First-principles data

Crystal  Symmetry  Theory  DOS within ~0.2 eV of EF [states/eV per atom]
Sc2PtAl4Pb2  I4/mmm  WC  0.400
orthorhombic PtBiSe  Pmn21, No. 31  r2SCAN  0.526